Computed values

DFT (r2SCAN) predicts that LaO₂ (No. 225) (remark: doubtful: a missing or small moment may come from starting with too little spin, or none) has a formation energy from the elements of -2.9 eV/atom.
rev-vdW-DF2 gives stibnite antimony trisulfide (No. 62) an average electron effective mass of 0.44 m₀.
hybrid DFT (HSE06) gives In₇P₄As₃ (No. 160) (R3m configuration, 29% heteroatomic pairs) a V/N of 27 Å³/atom.
TM predicts that Ir₂HgGa (No. 225) has a V/N of 15 Å³/atom.
PBE0@PBE gives Rb₂Sn₂O₃ (No. 166) (shear strain of +1.2% between the [1-100] and [0001] directions) a computed VBM–CBM gap of 2.3 eV.
mBEEF gives Y₂Ir₄InGe₃ (No. 115) a density of states N(E) averaged over approximately EF ± 0.2 eV of 0.538 states/eV per atom.
DFT (PBEsol) predicts that face-centered cubic zirconium has a density of states N(E) averaged over approximately EF ± 0.4 eV of 1.426 states/eV per atom and a maximum zone-centre vibrational frequency of the computational cell of 187.2 1/cm.
hybrid DFT (HSE06) gives Ag2CdPbS3Te (Cm) (remark: doubtful) a computed Eg (direct) of 0.236 eV.